## GeS2 [I-42d]
HSE06 results
calculated min. direct gap: 3.85 eV